## trigonal ZrTaSe₂Te₂ in P3m1
SCAN+rVV10 results
ΔH_f: -0.86 eV per atom

## hexagonal CaYB₄ in P6/mmm, using the CaScB₄ cell parameters
r²SCAN results
ρλ along the c-axis: 109.0 10⁻¹⁶ Ω m²

## trigonal Ga₂AlBSb₄ in P3m1, -2% biaxial strain parallel to (0001)
r²SCAN results
unit-cell edge length a: 4.090 Å
lattice parameter c: 14.03 Å
crystal density: 5.426 g/cm³
average nearest-neighbor distance: 2.494 Å
shortest Ga–neighbor distance in the first coordination shell: 2.569 Å
d_max from Ga to its first coordination shell: 2.648 Å

## orthorhombic Ca₂MgNi₂ in Immm
PET-OMat-S (machine-learned potential) results
volume: 20.9 A^3/atom

## orthorhombic Ba₂PtAu in Amm2, at 6 GPa
optB88-vdW results
volume: 28.3 A^3/atom

## monoclinic Sn₂Nb₂O₇ in C2/m
LAK results
remark: doubtful: it includes the strain energy of another functional's geometry
ΔH_f: -2.42 eV per atom

## rhombohedral ScAlPAs in R3m, +1% biaxial strain parallel to (112̄0)
r²SCAN results
calculated minimum direct band gap: 1.712 eV

## hexagonal YRuAl in P6̄m2, using the YRuGa cell parameters
r2SCAN+SOC results
average DOS within approximately ±0.2 eV of the Fermi level: 0.593 states/eV per atom
average band velocity magnitude at E_F: 5.059 10⁵ m/s

## SnCd2Zn3Te6 in P3m1
r²SCAN results
volume: 33.2 A^3/atom

## monoclinic Mg₂SnPbS₂Se₂ in Cm, -2% strain applied along the [001] axis
GGA-PBEsol results
calculated minimum direct band gap: 1.224 eV

## Tl2HgSiSe4 in I-42m, +3% biaxial strain in the (100) plane
HSE06 results
volume: 29.1 A^3/atom

## monoclinic SrCa₃Hg₈ in Cm
GGA-PBEsol results
mean separation ⟨d⟩ between calcium and its 14 closest neighbors: 3.395 Å
mean separation ⟨d⟩ between strontium and its 14 closest neighbors: 3.415 Å

## orthorhombic SnSi₂Ge in Imm2
HSE06 results
ΔH_f: 0.14 eV per atom

## orthorhombic BiNO₂F₆ in Cmmm, at 1.5 GPa
PBEsol+D3(BJ) results
volume: 12.9 A^3/atom

## hexagonal Ti₃Ir₂PtAl₃ in P6̄2m
r²SCAN results
crystal density: 9.671 g/cm³
average nearest-neighbor distance: 2.606 Å
unit-cell edge length a: 7.205 Å
lattice parameter c: 3.071 Å
average distance from the Pt site to its 6 nearest neighbors: 2.526 Å

## trigonal GaAl₇P₈ in P3m1
r2SCAN+rVV10 results
volume: 20.4 A^3/atom